First-principles data

ClF₃ on hydroxylated bixbyite Y₂O₃(111) with 3.1 bridging OH per nm², coverage 0.52 per nm², intact | r2SCAN+rVV10 (remark: at best metastable, as a reacted form is lower in r2SCAN+rVV10) | shortest F_ads–Y_surf bond distance 2.34 Å | shortest Cl_ads–O_surf bond distance 1.83 Å | largest change in chlorine-fluorine bond length on adsorption 0.239 Å